Calculated properties

cubic Ti₃Ga intermetallic (Pm3̄m, cubic), (111) surface plane, 9.2 Å slab | PET-MAD-S 1.6 (machine-learned potential) | surface formation energy 2.04 J m⁻²
HfTa2WC4 (R3m) | TPSS (remark: doubtful: it includes the strain energy of another functional's geometry) | E_form -0.63 eV atom⁻¹
monoclinic zinc antimonide ZnSb₂ (100) surface (P2₁/c, monoclinic), 9.8 Å slab | HSE | computed energy band gap 1.20 eV
monoclinic zirconium tin sulfide ZrSnS₄ (100) surface (P2₁, monoclinic), 18.7 Å slab | HSE12 | E_vac − E_CBM 5.70 eV
B33 PtHf | r²SCAN | length of lattice vector a 3.389 angstrom | b lattice parameter 10.31 angstrom | c-axis length 4.272 angstrom
monoclinic ordered Hg₀.₃₇₅Zn₀.₆₂₅S (Pm, monoclinic), neutral Hg antisite on the Zn site (site 2 of 5), 32-atom host supercell, chemical potentials taken from the elemental phases | GGA-PBEsol | formation energy E_f 1.24 eV
tetragonal V₂Sc₂Ge₂N (I4/mmm, tetragonal), Ga-on-Ge substitution, 1 of 10 replaced | HISS (remark: doubtful: the cells may be in different spin or electronic states, so their differences needn't come from the stated change) | DOS within ~0.4 eV of EF 0.459 states/eV per atom
hexagonal Nb₂V₃Rh intermetallic (P6₃/mmc, hexagonal) | WC | DOS within ~0.4 eV of EF 1.089 states/eV per atom